Compound  Symmetry  Theory  net spin moment [μB per atom]
GeF<sub>2</sub>  P4<sub>1</sub>2<sub>1</sub>2  DFT (r2SCAN)  0.0